Calculated properties

RPBE-D3//r²SCAN+rVV10 run on SiMe2(NMe2)2 adsorbed on bare monoclinic HfO2(-111), coverage 0.76 per nm², reacted: split into SiC4H12N (on Hf and O) and C2H6N (on Hf), 1 Si-N bond opened (remark: not checked against measurements; other products may be lower) finished: reactive adsorption energy E_ads vs. gas-phase adsorbate (more negative = stronger binding) = -2.23 eV
RPBE-D3//r²SCAN+rVV10 run on SiH3(NiPr2)/Ge(100)-(2×1)-Cl (one Cl bonded to each dimer atom), coverage 0.78 per nm², reacted: split into SiC6H16NCl (with Cl from the surface, unbound) and H (on Ge), 1 Si-H bond opened (remark: not checked against measurements; other products may be lower) finished: reactive adsorption energy E_ads vs. gas-phase adsorbate (more negative = stronger binding) = -0.90 eV
rev-vdW-DF2//r²SCAN+rVV10 run on Si2Cl6(ads) on surface-fluorinated wurtzite-structure ZnO(10-10) with 11.9 F per 100 Å², coverage 0.75 per nm², reacted: split into Si2Cl4 (on F and O) and 2 × Cl (on Zn), 2 Si-Cl bonds opened (remark: not checked against measurements; the surface is metastable, as it has a lower form; other products may be lower) finished: reactive adsorption energy E_ads vs. gas-phase adsorbate (more negative = stronger binding) = -1.35 eV
vdW-DF2 run on BuPO3H2 adsorbed on bare β-Mo2N(001), coverage 0.69 per nm², reacted: split into C4H10PO2 (on Mo) and OH (on Mo), 1 P-O bond opened (remark: the same calculation in r2SCAN+rVV10 missed its lab check; the surface is metastable, as it has a lower form; other products may be lower) finished: reactive adsorption energy E_ads vs. gas-phase adsorbate (more negative = stronger binding) = -2.59 eV
vdW-DF2 run on HexSH adsorbed on Mo(110), with half a layer of O in threefold hollows (2×1), coverage 0.89 per nm², reacted: split into C6H13S (on Mo) and H (on Mo), 1 S-H bond opened (remark: not checked against measurements; other products may be lower) finished: reactive adsorption energy E_ads vs. gas-phase adsorbate (more negative = stronger binding) = -1.73 eV
rev-vdW-DF2 run on SiH3(NiPr2) on Ru(0001) with one hcp-hollow O per four surface Ru atoms in a (2×2) arrangement, coverage 0.99 per nm², reacted: split into SiC6H14N (on O and Ru) and 3 × H (on Ru), 3 Si-H bonds opened (remark: not checked against measurements; other products may be lower) finished: reactive adsorption energy E_ads vs. gas-phase adsorbate (more negative = stronger binding) = -3.33 eV
rev-vdW-DF2 run on C2H4 adsorbed on the clean Ta(110) surface, coverage 0.81 per nm², reacted: split into C2H2 (on Ta) and 2 × H (on Ta), 2 C-H bonds opened (remark: the same calculation in r2SCAN+rVV10 missed its lab check; other products may be lower) finished: reactive adsorption energy E_ads vs. gas-phase adsorbate (more negative = stronger binding) = -3.95 eV
rev-vdW-DF2 run on Cl2/C54-TiSi2(001) adsorption system with a bare substrate, coverage 0.64 per nm², reacted: split into 2 × Cl (on Ti), 1 Cl-Cl bond opened (remark: not checked against measurements; the thin slab distorts; the surface is metastable, as it has a lower form) finished: reactive adsorption energy E_ads vs. gas-phase adsorbate (more negative = stronger binding) = -5.71 eV
vdW-DF2 run on AlHMe2 adsorbed on bare W(110), coverage 0.88 per nm², reacted: split into AlCH4 (on W) and CH3 (on W), 1 Al-C bond opened (remark: the same calculation in r2SCAN+rVV10 missed its lab check; counts from the monomer, though the vapour can be largely dimers; other products may be lower) finished: reactive adsorption energy E_ads vs. gas-phase adsorbate (more negative = stronger binding) = -2.08 eV
rev-vdW-DF2 run on adsorption structure of InCl3 on unterminated cubic TaN(100), distorted, coverage 0.65 per nm², reacted: split into InCl2 (on Ta) and Cl (on Ta), 1 In-Cl bond opened (remark: the same calculation in r2SCAN+rVV10 missed its lab check; the thin slab distorts; counts from the monomer, though the vapour can be largely dimers; the surface is metastable, as it has a lower form; other products may be lower) finished: reactive adsorption energy E_ads vs. gas-phase adsorbate (more negative = stronger binding) = -5.09 eV
ωB97M-V//r²SCAN+rVV10 run on acetylacetone (enol) adsorbed on Si(100)-(2×1), with one NH2 and one H on each dimer, and every NH2 on the same side of the row, coverage 0.85 per nm², reacted: 1 of its O on 1 Si, 1 of its C on 1 Si, inserted into a surface bond, and in the surface 1 Si-Si bond opened (remark: not checked against measurements; other products may be lower) finished: reactive adsorption energy E_ads vs. gas-phase adsorbate (more negative = stronger binding) = -1.45 eV
vdW-DF2 run on SF6 adsorbed on the clean Rh(111) surface, coverage 1.01 per nm², reacted: split into SF3 (on Rh) and 3 × F (on Rh), 3 S-F bonds opened (remark: the same calculation in r2SCAN+rVV10 missed its lab check; other products may be lower) finished: reactive adsorption energy E_ads vs. gas-phase adsorbate (more negative = stronger binding) = -2.77 eV
RPBE-D3//r²SCAN+rVV10 run on NF3 on bare C-type (bixbyite) Y2O3(111), coverage 0.52 per nm², reacted: split into NOF (with O from the surface, on Y) and 2 × F (on Y), 2 F-N bonds opened (remark: not checked against measurements; other products may be lower) finished: reactive adsorption energy E_ads vs. gas-phase adsorbate (more negative = stronger binding) = -6.01 eV
RPBE-D3//r²SCAN+rVV10 run on benzaldehyde adsorbed on amorphous SiO2 with 2.1 OSiMe3 and 2.1 OH per nm², coverage 0.69 per nm², reacted: C8H9O (with CH3 from the surface, on Si) (remark: not checked against measurements; one small patch, and a learned potential made the glass; the surface is metastable, as it has a lower form; other products may be lower) finished: reactive adsorption energy E_ads vs. gas-phase adsorbate (more negative = stronger binding) = -1.52 eV
vdW-DF2 run on BCl3 on an initially clean (010) face of NiSi, orthorhombic Pnma cell, shortest axis b, coverage 0.89 per nm², reacted: split into BCl2 (on Ni and Si) and Cl (on Si), 1 B-Cl bond opened (remark: not checked against measurements; the thin slab distorts; the surface is metastable, as it has a lower form; other products may be lower) finished: reactive adsorption energy E_ads vs. gas-phase adsorbate (more negative = stronger binding) = -1.30 eV
RPBE-D3//r²SCAN+rVV10 run on trimethylgallium adsorbed on clean InP(110), coverage 0.68 per nm², reacted: split into GaC2H6 (on P) and CH3 (on In), 1 Ga-C bond opened (remark: the same calculation in r2SCAN+rVV10 missed its lab check; other products may be lower) finished: reactive adsorption energy E_ads vs. gas-phase adsorbate (more negative = stronger binding) = -1.09 eV
vdW-DF2 run on AlMe3 adsorbed on the bare titanium (0001) surface, coverage 0.84 per nm², reacted: split into AlC3H7 (on Ti) and 2 × H (on Ti), 2 C-H bonds opened (remark: the same calculation in r2SCAN+rVV10 missed its lab check; counts from the monomer, though the vapour can be largely dimers; other products may be lower) finished: reactive adsorption energy E_ads vs. gas-phase adsorbate (more negative = stronger binding) = -2.93 eV
RPBE run on TiN(111) with 1 ML NH on the next N sites and adsorbed F2, coverage 1.08 per nm², reacted: split into 2 × F (on Ti), 1 F-F bond opened (remark: not checked against measurements; an idealized termination) finished: reactive adsorption energy E_ads vs. gas-phase adsorbate (more negative = stronger binding) = -6.53 eV
rev-vdW-DF2 run on O3 adsorbed on the clean Ir(111) surface, coverage 0.98 per nm², reacted: split into O2 (on Ir) and O (on Ir), 1 O-O bond opened (remark: the same calculation in r2SCAN+rVV10 missed its lab check; other products may be lower) finished: reactive adsorption energy E_ads vs. gas-phase adsorbate (more negative = stronger binding) = -4.56 eV
r²SCAN+rVV10 in VASP run on SnBr4 adsorbed on bare Cu(111), coverage 1.14 per nm², reacted: split into SnBr2 (on Cu) and 2 × Br (on Cu), 2 Br-Sn bonds opened (remark: this method missed its lab check) finished: reactive adsorption energy E_ads vs. gas-phase adsorbate (more negative = stronger binding) = -4.36 eV
ωB97M-V//r²SCAN+rVV10 run on atomic N on GaN(0001) with a 3:1 mix of NH2 and NH3 on the top-layer Ga atoms, coverage 0.95 per nm², reacted: N2H2 (with NH2 from the surface, on Ga) (remark: not checked against measurements; the slab has an unscreened polarization field; other products may be lower) finished: reactive adsorption energy E_ads vs. gas-phase adsorbate (more negative = stronger binding) = -2.35 eV
rev-vdW-DF2//r²SCAN+rVV10 run on HBr adsorbed on an amorphous Si3N4 surface carrying 4.3 NH2 and 4.3 NH groups per nm², coverage 0.86 per nm², reacted: split into Br (unbound) and H (on N), 1 Br-H bond opened (remark: not checked against measurements; one small patch, and a learned potential made the glass; the surface is metastable, as it has a lower form; other products may be lower) finished: reactive adsorption energy E_ads vs. gas-phase adsorbate (more negative = stronger binding) = -1.45 eV
r²SCAN+rVV10 run on SiPh(OMe)3 adsorbed on bare RuO2(110), coverage 0.85 per nm², reacted: split into SiC8H11O2 (on O and Ru) and CH3O (on Ru), 1 Si-O bond opened (remark: this method missed its lab check; the slab's magnetism is unchecked; the slab's magnetism is probably much exaggerated; other products may be lower) finished: reactive adsorption energy E_ads vs. gas-phase adsorbate (more negative = stronger binding) = -3.58 eV
rev-vdW-DF2//r²SCAN+rVV10 run on SiMe2(NMe2)2 adsorbed on bare AlN(10-10), coverage 1.08 per nm², reacted: split into SiC4H12N (on Al and N) and C2H6N (on Al), 1 Si-N bond opened (remark: not checked against measurements; other products may be lower) finished: reactive adsorption energy E_ads vs. gas-phase adsorbate (more negative = stronger binding) = -3.66 eV
r²SCAN+rVV10 run on MoO2Cl2 adsorbed on fluorinated rutile SnO2(110), with 4.7 terminal F and 4.7 bridging F per nm², coverage 0.78 per nm², reacted: MoO2FCl2 (with F from the surface, on F and Sn) (remark: not checked against measurements; depends on the slab's thickness; other products may be lower) finished: reactive adsorption energy E_ads vs. gas-phase adsorbate (more negative = stronger binding) = -0.85 eV
ωB97M-V//r²SCAN+rVV10 run on Si(nPr)Cl3 adsorbed on amorphous Al2O3 with 7.2 OH per nm², coverage 0.90 per nm², reacted: split into SiC3H7Cl2 (on O) and Cl (unbound), 1 Si-Cl bond opened (remark: not checked against measurements; one small patch, and a learned potential made the glass; the surface is metastable, as it has a lower form; other products may be lower) finished: reactive adsorption energy E_ads vs. gas-phase adsorbate (more negative = stronger binding) = -1.45 eV
rev-vdW-DF2 run on (benzene)(1,3-cyclohexadiene)ruthenium adsorbed on bare RuAl(110), coverage 1.00 per nm², reacted: split into RuC12H13 (on Al and Ru) and H (on Ru), 3 Ru-C and 1 C-H bonds opened (remark: the same calculation in r2SCAN+rVV10 missed its lab check; other products may be lower) finished: reactive adsorption energy E_ads vs. gas-phase adsorbate (more negative = stronger binding) = -2.97 eV
rev-vdW-DF2 run on adsorbed SiBr4 on clean NiAl(110), coverage 1.08 per nm², reacted: split into SiBr3 (on Al and Ni) and Br (on Al and Ni), 1 Br-Si bond opened (remark: the same calculation in r2SCAN+rVV10 missed its lab check; other products may be lower) finished: reactive adsorption energy E_ads vs. gas-phase adsorbate (more negative = stronger binding) = -1.98 eV
HSE06-D3//r²SCAN+rVV10 run on Zr(NMe2)4 adsorbed on bare monoclinic ZrO2(-111), coverage 0.75 per nm², reacted: split into ZrC6H18N3 (on O and Zr) and C2H6N (on Zr), 1 Zr-N bond opened (remark: not checked against measurements; other products may be lower) finished: reactive adsorption energy E_ads vs. gas-phase adsorbate (more negative = stronger binding) = -4.35 eV
rev-vdW-DF2//r²SCAN+rVV10 run on SiH2Cl2/a-InGaZnO4, clean amorphous surface, coverage 0.86 per nm², reacted: split into SiH2Cl (on O and Zn) and Cl (on Ga), 1 Si-Cl bond opened (remark: not checked against measurements; one small patch, and a learned potential made the glass; other products may be lower) finished: reactive adsorption energy E_ads vs. gas-phase adsorbate (more negative = stronger binding) = -2.51 eV
HSE06-D3//r²SCAN+rVV10 run on HCl on the fluorinated (111) surface of bixbyite In2O3 carrying 3.4 bridging F atoms per nm², coverage 0.56 per nm², reacted: split into Cl (on In) and H (on O), 1 Cl-H bond opened (remark: not checked against measurements; other products may be lower) finished: reactive adsorption energy E_ads vs. gas-phase adsorbate (more negative = stronger binding) = -1.76 eV
ωB97M-V//r²SCAN+rVV10 run on adsorbed F2 on clean MgO(100), coverage 0.71 per nm², reacted: split into 2 × F (on Mg), 1 F-F bond opened (remark: not checked against measurements) finished: reactive adsorption energy E_ads vs. gas-phase adsorbate (more negative = stronger binding) = -4.24 eV